Simulation summary

Crystal; Symmetry; Theory; Remark; Result
BeHgZnS3; P3m1; HSE06; -; calculated E_gap 1.84 eV
Ca4HIP2; R-3m; r2SCAN+SOC; -; calculated E_gap 1.92 eV
Cu2MgSeSnTe3; Cm; HSEsol; -; cell volume per atom 27.7 A^3/atom
Al3Cu2ScZnZr2; Amm2; r²SCAN; doubtful; ρ(300 K) 57.5 micro-ohm cm